Computed values

| Formula | Symmetry | System | Functional | Result |
|---|---|---|---|---|
| BaLaCu4 | No. 191 | - | r2SCAN meta-GGA | volume 22.5 Å³ per atom |
| BN: monolayer hexagonal BN with 1 C, 1 O and 1 H added, and 1 B and 2 N removed, structure 621367 | - | - | Our DFT code (PBEsol) | energy from the start -1.86 eV |
| PuNi2Si2 | No. 139 | - | r2SCAN meta-GGA | density 9.25 g/cm³; energy above competing phases -50 meV/atom; cohesive energy 5.12 eV/atom; states at Fermi level 0.96 per eV per atom |
| tetragonal CsPb2Cl5 | No. 140 | S substituting for Cl | the study of a defect (r²SCAN+rVV10, against HSE06's band edges) | defect's formation energy in mid-gap, under the growth that favours it 0.23 eV |
| Pd(100)\|NiO\|NiO\|MgO at +1.4% strain | - | - | VASP (PBE+U) | work function 3.27 eV; ordering energy 63.3 meV; work of separation 0.811 J/m² |
| BiAl3O6 | No. 147 | - | r²SCAN+D4 | formation energy -2.80 eV per atom |
| Pt/Ru(0001) (ε = +1.5%, T = 300 °C, p = 10000 Pa) | - | - | RPBE | lowest exchange energy with the second layer 0.85 eV; barrier of O + H 0.82 eV; barrier of OH + H 0.32 eV |
| Mn4CuSn2Sb2 | Pmm2 | - | r2SCAN meta-GGA | density 7.14 g/cm³; energy above competing phases 52 meV/atom; cohesive energy 3.25 eV/atom; states at Fermi level 0.36 per eV per atom |
| KCaH3 | Pm-3m | - | r2SCAN meta-GGA | net magnetic moment 0.00 μB per atom |
| post-perovskite CaPtO3 | - | - | r2SCAN meta-GGA | computed least direct gap 1.76 eV |
| Lu4Mg8H | Cm | no spin | r2SCAN meta-GGA | volume 22.9 Å³ per atom |
| MnP-type molybdenum monoarsenide | - | - | DFT (PBE) | net magnetic moment 0.00 μB per atom |
| Ge with 10% Si, doped with 10^20.48 cm⁻³ Ga, grown at 850 °C | - | - | VASP (PBEsol with hybrid band edges) | log10 of the holes per cm³ 20.48; acceptor level 0.0117 eV |
| GaAs: GaAs with 2 N and 1 O added, and 1 As removed, in charge state +1, structure 6ebc56 | - | - | Our DFT code (PBEsol) | energy from the start 1.48 eV |
| Si: the Si(001) surface with 3 Cl added and 2 Si removed, structure e0a314 | - | - | Our DFT code (PBEsol) | energy from the start -0.31 eV |
| Na2PbF6 | Immm | - | r²SCAN+rVV10 | net magnetic moment 0.00 μB per atom |